α-cristobalite SiO2(101) with 4.9 single silanols per nm², reaction O-SiI3* + H2O → O-SiI2(OH)* + HI (co-reactant's ligand exchange; following O-H* + SiI4 → O-SiI3* + HI; the grafted Si is bonded to one O of the surface), 1.63 nm² cell by HSE06-D3(BJ)//r2SCAN+rVV10 → computed band gap of the thin slab before the reaction step (surface states included) 4.74 eV, highest occupied orbital energy E_HOMO of the unreacted slab (vacuum level at zero) -7.37 eV, pre-reaction slab LUMO (vs. vacuum) -2.63 eV, computed E_LUMO − E_HOMO of the thin slab in the TS configuration (surface states counted) 3.50 eV, computed band gap of the thin slab after the reaction step (surface states included, any gas-phase product removed) 5.58 eV, vacuum-aligned highest occupied eigenvalue of the slab in the final state without any gas-phase product -7.41 eV